the AuSbSr2(110) surface in Fm-3m (8.2 Å thick film) was studied in PBEsol, where its work function equals 3.3 eV.

A (110) slab of La8Zn (thickness ≈ 8 Å, indexed as {100} in the underlying cubic cell, Ce substituted for the outermost La) was studied in PBEsol, where its magnetic moment equals 1.0 μB per atom.

The (100) surface of Pt2Pd2Ni5 in C2/m (10.4 Å film) was studied in HSE06, where its magnetic moment equals 0.7 μB per atom.

A neutral Li interstitial in RbLiTeCl6 in P312 (27-atom cell, from the pure elements) was studied in PBEsol, where its formation energy equals -1.3 eV.

The (100) surface of BaIn2Te4 in I422 (4.2 Å film) was studied in r2SCAN, where its surface energy equals 0.2 J/m².

Ag2Ba4N in P21/m was studied in optB88-vdW, where its density of states within about 0.4 eV of the Fermi level equals 0.651 states/eV per atom.

Within r2SCAN, Al2As3Ga3N3Sb in P31m is found to have a formation energy of -0.1 eV per atom.

The (101) surface of Co2Al3 in I4/mmm (8.6 Å film) was studied in LDA, where its computed band gap equals 0.0 eV.

Within PBEsol, ordered Na0.5Li0.5RuO2 in Fdd2 is found to have a volume of 9 Å³ per atom.

Si substituting for B (site 6 of 6) in B6As5Sb in Pm (1 in 24) was studied in GFN1-xTB (tight binding), where its computed widest gap near the Fermi level equals 0.946 eV and its computed gap between filled and empty levels equals 0.000 eV.

A neutral vacancy on the lead sublattice in MgPb2S4Sn in P-1 (pure-element reservoirs, 32-atom supercell) was studied in HSE06 (remark: doubtful: it includes the strain energy of another functional's geometry), where its formation energy equals 1.0 eV.

The (100) surface of HgZnSeTe in Pmn21 (6.4 Å film) was studied in PBEsol, where its computed band gap equals 1.2 eV.

Within HSE06, a phosphorus-for-selenium substitution in CaLaSe2 in I41/amd (1/16 substitution) (remark: doubtful: it includes the strain energy of another functional's geometry) is found to have a substitution energy of 0.6 eV.

In3Sc12Zr in P4/mmm was studied in r²SCAN+D3(BJ)-ATM, where its density of states within about 0.4 eV of the Fermi level equals 1.327 states/eV per atom.

Pd6TaZn in P4/mmm was studied in r2SCAN, where its lattice constant a equals 3.917 Å, its lattice constant c equals 7.763 Å, its density equals 12.34 g/cm³, its mean distance to the nearest neighbour equals 2.746 Å and its mean distance from Ta to its 12 nearest neighbours equals 2.749 Å.

the HfPd4Pt3(010) surface in Immm (9.9 Å thick film) was studied in BEEF-vdW (remark: doubtful: it includes the strain energy of another functional's geometry), where its surface energy equals 1.8 J/m².

S substituting for Se in a sheet of HgTeSe2 (1 in 24) was studied in HSE06, where its ionization energy equals 5.9 eV.

Within HSE03, a two-dimensional crystal of ordered Hf0.5Zr0.5SSe in C2/m (2-layer) is found to have an ionization energy of 6.4 eV.

Within PBEsol, the (001) surface of NiAu8 in I4/mmm (8.0 Å film) is found to have a work function of 5.2 eV.

AlIr7 in Fm-3m was studied in HSE06, where its density of states within about 0.4 eV of the Fermi level equals 0.536 states/eV per atom.

Within PBEsol, a strontium-for-barium substitution in Ba3MnN3 in P63/m (1/12 substitution) is found to have a density of states within about 0.4 eV of the Fermi level of 0.498 states/eV per atom, a spin polarisation near the Fermi level of 46.18 % and a largest spin moment on one atom of 0.758 μB.

A neutral Pt-on-Ni antisite (site 2 of 3) in Ru3PtNi3Ge4 in P3m1 (33-atom cell) was studied in PBEsol, where its density of states within about 0.4 eV of the Fermi level equals 0.702 states/eV per atom.

Ge6VZr2 in C222 was studied in SG4, where its volume equals 16 Å³ per atom.

Within HSE06, a neutral gold-on-platinum antisite (next to 8 Pd and 4 Pt) in AuPd4Pt3 in C2/m (pure-element reservoirs, 32-atom supercell) (remark: doubtful: it includes the strain energy of another functional's geometry) is found to have a formation energy of 0.1 eV.

Within r2SCAN, a silver-for-gold substitution in Au6Ba2MgSi in R-3m (1/18 substitution) is found to have a density of states within about 0.4 eV of the Fermi level of 0.391 states/eV per atom.

the HfO6ScTa(100) surface in P42nm (9.6 Å thick film) was studied in r2SCAN, where its electron affinity equals 3.9 eV.

Within r²SCAN+SOC, Cu2Sc2Sn in P4/mbm is found to have a formation energy of -0.5 eV per atom.

Within HSE06, the AlCo6Fe5(001) surface in Immm (6.0 Å thick film) is found to have a computed band gap of 0.0 eV.

Cu2Sc2Zn in P4/mbm was studied in MACE-MPA-0 (machine-learned potential), where its bulk modulus equals 71 GPa.

An aluminum-for-zinc substitution in AgMg5Zn2 in Fmmm (1/8 substitution) was studied in AM05, where its density of states within about 0.4 eV of the Fermi level equals 0.330 states/eV per atom.

An aluminum-for-gallium substitution (12-fold site) in Cu4Ga6Y in P-6m2 (1/18 substitution) was studied in HSE06, where its substitution energy equals -0.1 eV.

A neutral vacancy on the scandium sublattice in RbScTe2 in P63/mmc (pure-element reservoirs, 32-atom supercell) was studied in TM (remark: doubtful: it includes the strain energy of another functional's geometry), where its formation energy equals 5.6 eV.